Calculated properties

## HfVMo14 (Cmmm)
r²SCAN results
lattice constant a: 6.322 Å
lattice constant b: 8.954 Å
lattice constant c: 8.908 Å

## Au4Ag (I4/m), Zn substituting for Ag, with 16.7% zinc
r²SCAN results
lattice constant a: 6.467 Å
lattice constant c: 4.157 Å
mean distance from the doped site to its 12 nearest neighbours: 2.871 Å
change in volume per atom: -0.536 %

## Sn2Ge3STe4 (Cm)
r²SCAN results
lattice constant a: 7.732 Å
lattice constant b: 20.84 Å
lattice constant c: 4.562 Å

## K2HgGeI6 (R3), Bi substituting for Hg, 1/4 substitution
r²SCAN results
lattice constant a: 8.337 Å
lattice constant c: 22.49 Å
mean distance from the doped site to its 3 nearest neighbours: 3.159 Å
change in volume per atom: -2.327 %

## 4Hb-tantalum disulfide (P6_3/mmc), Pt substituting for Ta (site 1 of 2), 1/12 substitution
r2SCAN+D3(BJ) results
lattice constant a: 3.351 Å
lattice constant c: 23.80 Å
mean distance from the doped site to its 6 nearest neighbours: 2.419 Å
change in volume per atom: 0.673 %

## Nb6WIr (Amm2), Sn substituting for Nb (site 2 of 4), with 16.7% tin
r²SCAN results
lattice constant a: 4.451 Å
lattice constant b: 7.054 Å
lattice constant c: 8.910 Å
mean distance from the doped site to its 8 nearest neighbours: 2.881 Å
change in volume per atom: 2.510 %

## titanium dichloride (TiCl2) (Cm)
HSE06+D3 results
lattice constant a: 5.577 Å
lattice constant b: 3.219 Å
lattice constant c: 6.637 Å
density: 3.450 g/cm³
mean distance to the nearest neighbour: 2.435 Å
mean distance from Cl to its 3 nearest neighbours: 2.435 Å
observed: TiCl2 (P-3m1): density 3.1 g/cm³

## ordered In0.2Ga0.8P (I-4), Zn substituting for Ga, 1/12 substitution
r²SCAN results
lattice constant a: 8.766 Å
lattice constant c: 5.518 Å
mean distance from the doped site to its 4 nearest neighbours: 2.360 Å
change in volume per atom: -0.208 %

## RhSbSe4, 2D slab
r²SCAN results
lattice constant a: 3.743 Å
lattice constant b: 6.472 Å
height between the outermost atoms: 3.003 Å

## Zr5CoSb3 (P6_3/mcm), Ir substituting for Co, 1/4 substitution
r²SCAN results
lattice constant a: 8.649 Å
lattice constant c: 5.792 Å
mean distance from the doped site to its 8 nearest neighbours: 2.727 Å
change in volume per atom: 0.856 %

## B7N4P3 (Imm2)
r²SCAN results
lattice constant a: 2.852 Å
lattice constant b: 2.852 Å
lattice constant c: 28.24 Å

## HfVGa (P4/nmm)
r²SCAN results
lattice constant a: 3.709 Å
lattice constant c: 7.282 Å
density: 9.918 g/cm³
mean distance to the nearest neighbour: 2.652 Å
shortest distance between two atoms: 2.616 Å